[hybrid DFT (HSE06)] Tl2ZnSe4 in P1: theoretical band gap = 1.23 eV
[DFT (r2SCAN)] cubic double perovskite Sr₂AlSbO₆: volume = 11.7 Å³/atom
[DFT (r2SCAN)] Sc3AlN in Pm-3m, (110) surface: work function = 2.69 eV
[r2SCAN+rVV10] ordered TlGa₀.₅Al₀.₅Te₂ in I4̄2m, no. 121: net moment = 0.00 μB/atom
[DFT (r2SCAN)] ScNi₄Sn in F4̄3m, no. 216: energy of formation = -0.38 eV/atom
[DFT (r2SCAN)] SmPtP in P6̄m2, no. 187: energy of formation = -1.52 eV/atom
[DFT (r2SCAN)] ScRu₂ in P6₃/mmc, no. 194: density = 8.48 g/cm³, energy above competing phases = -32 meV/atom, cohesive energy = 5.94 eV/atom, states at Fermi level = 1.01 per eV per atom
[G0W0 with the Bethe-Salpeter equation (from r2SCAN)] ordered Mg₀.₅Hg₀.₅O in R3̄m, no. 166: energy of the lowest direct exciton by G0W0 and the Bethe-Salpeter equation = 3.60 eV, theoretical binding energy of the exciton that the optical gap counts = 0.41 eV
[r2SCAN+rVV10] LaGeCl in R3̄m, no. 166: net moment = 0.00 μB/atom
[r2SCAN+rVV10] BiCdO2Cl in P21/m: mean electron mass = 0.70 m_e
[DFT (PBE)] HfFeSb in F-43m: density = 10.26 g/cm³, energy above competing phases = 10 meV/atom, cohesive energy = 5.04 eV/atom, states at Fermi level = 0.82 per eV per atom
[DFT (PBE)] Th5Sn4 in P63/mcm, (10-10) surface: work function = 3.86 eV
[r2SCAN+rVV10] vacancy-ordered double perovskite Cs₂HfI₆: energy of formation = -1.46 eV/atom
[hybrid DFT (HSE06)] LiTiON in P-3m1: theoretical least direct gap = 3.05 eV
[HSE06+D3] CsNaO in P4/nmm: volume = 19.3 Å³/atom
[DFT (r2SCAN)] Ni2In-type CaH₂: binding energy of a hydrogen-like donor = 14.86 meV, orbital radius of a hydrogen-like donor = 19.8 Å, static permittivity that screens a point charge = 25.0
[VASP (PBE)] Y₃Si₅ contact to 3 × 10²⁰ cm⁻³ doped Si with La first and 3/3 Ga in atomic plane 1: electron barrier = 0.287 eV, Fermi level's depth in the slab's own bands = 0.00 eV, log10 of the n-type contact resistivity = -9.14 Ω cm², log10 of the p-type contact resistivity = -8.85 Ω cm²
[an optimally tuned hybrid with spin-orbit coupling] Ba2P7I in P21/m: theoretical band gap = 2.57 eV
[r2SCAN+U] KBaNiF₇ in P2₁/m, no. 11, NM calculation: theoretical least direct gap = 2.09 eV
[DFT (r2SCAN)] RhAl₃ in P6₃/mmc, no. 194: volume = 15.2 Å³/atom
[our DFT code (r2SCAN)] Cu₂O with Mg impurities at 10^18.5 cm⁻³, grown at 1100 °C under conditions corresponding to 1 on a scale from anion-poor (0) to anion-rich (1): acceptor level = 0.145 eV
[HSE06+D3] PbSbO₃Cl in R3̄, no. 148: theoretical least direct gap = 4.12 eV, density = 5.96 g/cm³, energy above competing phases = 50 meV/atom
[RPBE] Cu/Ru(0001), 220 °C, 100 Pa (remark: counted from water less hydrogen): energy of adsorbed O = 0.75 eV
[r2SCAN+rVV10] K₆SbCl₃ in Pmn2₁, no. 31: energy of formation = -1.51 eV/atom